[SOGGA] Y2Co2CPb2 [C2/m]: mean density of states in a window of roughly ±0.2 eV centred on EF = 0.678 states/eV per atom
[HISS] UV2 [Fd-3m], ε_[001] = +1.5%, uniaxial: mean density of states in a window of roughly ±0.2 eV centred on EF = 1.205 states/eV per atom, E(ε) − E(0) = 2.085 meV atom⁻¹, uniaxial normal stress (compression negative) = 2.765 GPa
[HSE] Si5CSn4 [R3m]: mean density of states in a window of roughly ±0.2 eV centred on EF = 0.032 states/eV per atom
[GGA-PBEsol] Sc2Zn [I4/mmm], lattice parameters set to Sc2Ag values: mean density of states in a window of roughly ±0.2 eV centred on EF = 1.443 states/eV per atom, Fermi-surface average of vF = 1.882 10⁵ m/s
[WC] TiCoPtAl [F-43m]: mean density of states in a window of roughly ±0.2 eV centred on EF = 0.838 states/eV per atom, Fermi-surface average of vF = 2.252 10⁵ m/s, DOS spin polarization near EF = -12.73 %, single-crystal elastic constant C11 = 191.8 GPa, single-crystal elastic constant C12 = 191.8 GPa, single-crystal elastic constant C44 = 102.7 GPa
[GGA-PBEsol] Cr5Ir [P4/mmm], +3% biaxial strain in the (001) plane (remark: doubtful): mean density of states in a window of roughly ±0.2 eV centred on EF = 0.966 states/eV per atom, DOS spin polarization near EF = 20.29 %, maximum local spin moment = 1.055 μB, magneto-crystalline anisotropy energy per atom (positive values indicate an easy axis) = -0.178 meV atom⁻¹, magneto-crystalline anisotropy energy (MAE) per volume (positive values favour an easy axis) = -2.358 MJ/m³, local orbital moment on the most magnetic species = 0.004 μB
[TM] Sr4Ag3Sn [Pmm2], +2% biaxial strain in the (001) plane: mean density of states in a window of roughly ±0.2 eV centred on EF = 0.733 states/eV per atom
[rev-vdW-DF2] GaSnBi [I4mm], +1% biaxial strain in the (100) plane, other dimensions held: mean density of states in a window of roughly ±0.2 eV centred on EF = 0.527 states/eV per atom, Fermi-surface average of vF = 10.37 10⁵ m/s
[DFT-LDA] Pt7Pb [Fm-3m], on the lattice of Pt7Ge: mean density of states in a window of roughly ±0.2 eV centred on EF = 1.074 states/eV per atom
[r²SCAN] TiTaNiGe5 [P4/mmm]: mean density of states in a window of roughly ±0.2 eV centred on EF = 0.537 states/eV per atom
[HSE] IrMn3Ag2 [Pm]: mean density of states in a window of roughly ±0.2 eV centred on EF = 0.389 states/eV per atom, DOS spin polarization near EF = -15.31 %, maximum local spin moment = 4.524 μB
[GGA-PBEsol] TaRh2 [Cmmm], under biaxial strain of +1.5% in the (100) plane, other dimensions fixed: mean density of states in a window of roughly ±0.2 eV centred on EF = 0.526 states/eV per atom, E(ε) − E(0) = 11.68 meV atom⁻¹, direction-averaged in-plane stress σip (positive for tension) = 8.450 GPa
[GGA-PBEsol] Sc2CuO4 [I4/mmm]: mean density of states in a window of roughly ±0.2 eV centred on EF = 0.088 states/eV per atom
[mBEEF] CsCl-type InTe, at 6 GPa: mean density of states in a window of roughly ±0.2 eV centred on EF = 0.574 states/eV per atom, Fermi-surface average of vF = 8.801 10⁵ m/s
[GGA-PBEsol] B20 RhSn, at 1.5 GPa: mean density of states in a window of roughly ±0.2 eV centred on EF = 0.281 states/eV per atom
[DFT-LDA] USb [Fm-3m]: mean density of states in a window of roughly ±0.2 eV centred on EF = 4.071 states/eV per atom, Fermi-surface average of vF = 0.871 10⁵ m/s, DOS spin polarization near EF = 83.91 %, isotropic shear modulus μ (Hill approximation) = 28.23 GPa, Hill-averaged Young's modulus = 76.19 GPa, single-crystal elastic constant C11 = 243.2 GPa
[r²SCAN] Hf5Fe4Al [P4/mmm]: mean density of states in a window of roughly ±0.2 eV centred on EF = 0.543 states/eV per atom, maximum local spin moment = 1.309 μB
[GGA-PBEsol] HfPt2 [I4/mmm]: mean density of states in a window of roughly ±0.2 eV centred on EF = 0.583 states/eV per atom, Fermi-surface average of vF = 4.094 10⁵ m/s, isotropic shear modulus μ (Hill approximation) = 48.73 GPa, Hill-averaged Young's modulus = 136.1 GPa, single-crystal elastic constant C11 = 245.8 GPa, single-crystal elastic constant C12 = 233.1 GPa
[r²SCAN] Nb8Cu [I4/mmm]: mean density of states in a window of roughly ±0.2 eV centred on EF = 1.008 states/eV per atom
[GGA-PBEsol] BaSrIrMg [R3m], under biaxial strain of -2.4% in the (0001) plane: mean density of states in a window of roughly ±0.2 eV centred on EF = 0.799 states/eV per atom, E(ε) − E(0) = 11.06 meV atom⁻¹, direction-averaged in-plane stress σip (positive for tension) = -2.123 GPa
[revTPSS] La5P4Sb [R-3m]: mean density of states in a window of roughly ±0.2 eV centred on EF = 0.179 states/eV per atom
[GGA-PBEsol] Na2TaBiS6 [R-3]: mean density of states in a window of roughly ±0.2 eV centred on EF = 0.602 states/eV per atom
[GGA-PBEsol] TaNb2As3 [Immm], at 3 GPa: mean density of states in a window of roughly ±0.2 eV centred on EF = 0.754 states/eV per atom
[GGA-PBEsol] Ba2RuFeO6 [Fm-3m], ε_[111] = -0.75%, uniaxial: mean density of states in a window of roughly ±0.2 eV centred on EF = 0.700 states/eV per atom, DOS spin polarization near EF = 59.53 %, maximum local spin moment = 3.622 μB, E(ε) − E(0) = -3.653 meV atom⁻¹, uniaxial normal stress (compression negative) = -1.894 GPa
[WC] Ti5Cr [Cmmm], +3% shear deformation between [001] and [010]: mean density of states in a window of roughly ±0.2 eV centred on EF = 1.282 states/eV per atom
[MVS] TaW3Cu2 [Cmmm], -3% uniaxial strain along [010]: mean density of states in a window of roughly ±0.2 eV centred on EF = 0.642 states/eV per atom
[HSE] MgCdCo2Ni2In2 [P-4m2], at 2 GPa: mean density of states in a window of roughly ±0.2 eV centred on EF = 0.294 states/eV per atom, DOS spin polarization near EF = -11.94 %, maximum local spin moment = 1.819 μB
[OFR2] Sb2Te3 [R-3m], under biaxial strain of -0.75% in the (10-10) plane: mean density of states in a window of roughly ±0.2 eV centred on EF = 0.299 states/eV per atom
[optB86b-vdW+U+SOC] GdCoGe3 [I4mm]: mean density of states in a window of roughly ±0.2 eV centred on EF = 0.324 states/eV per atom, maximum local spin moment = 6.853 μB, maximum on-site orbital magnetic moment (absolute value) = 0.005 μB
[r²SCAN+rVV10] Zr2Al3Ni [R-3m], lattice parameters set to Zr2Fe3Ni values: mean density of states in a window of roughly ±0.2 eV centred on EF = 0.808 states/eV per atom
[GGA-PBEsol] SnGe [C2/m], under biaxial strain of -1.6% in the (001) plane: mean density of states in a window of roughly ±0.2 eV centred on EF = 0.035 states/eV per atom, E(ε) − E(0) = 4.744 meV atom⁻¹, direction-averaged in-plane stress σip (positive for tension) = -1.624 GPa
[SCAN+rVV10] Hg2SnGeSb3P [P1], at 4 GPa: mean density of states in a window of roughly ±0.2 eV centred on EF = 0.032 states/eV per atom